Computed values

intermetallic VAg₅ [#10], under an applied pressure of 6 GPa | PBEsol | magnetic moment 0.0 Bohr magnetons per atom
scandium indium sulfide ScInS₂ [#194], -0.5% (10-10) biaxial strain | r2SCAN | computed E_g (direct) 1.540 eV
intermetallic YPdAu₄ [#160] | HSE06 | computed bandgap energy 0.0 eV
Al₅P₂As₂Sb [#160] | rSCAN (remark: doubtful: it includes the strain energy of another functional's geometry) | heat of formation -0.6 eV/atom
strontium gallium oxide Sr₃Ga₂O₆ [#139] | vdW-DF | direction-averaged hole mass m_h (harmonic mean) 1.201 m₀
intermetallic W₅V₃ [#65] | r2SCAN (remark: doubtful: two programs disagree under PBEsol) | R(589 nm) 58.41 % | real part of the complex refractive index at 589 nm 3.534 | 589 nm extinction coefficient 3.665 | 193 nm extinction coefficient 3.319
sodium calcium cobalt hydride NaCaCoH₆ [#216], constrained to the NaSrCoH₆ lattice | r2SCAN | conduction-band effective mass 0.73 m₀
thallium chromium fluoride TlCrF₆ [#148], -0.75% (0001) biaxial strain | PBEsol | largest local spin magnetic moment μ_spin 2.706 μB | magnetocrystalline anisotropy K per atom (K > 0 for an easy axis) -0.006 meV per atom | magneto-crystalline anisotropy energy (MAE) per volume (positive values favour an easy axis) -0.066 MJ/m³ | orbital magnetic moment of the most magnetic element -0.043 μB | E_strain 0.474 meV per atom | ⟨σ_∥⟩ (tension positive) -0.261 GPa